DFT results

r2SCAN run on BaCu2F8Rh (space group #12) (remark: has imaginary modes; may be too low, without LO-TO splitting) finished: highest phonon frequency = 529 cm-1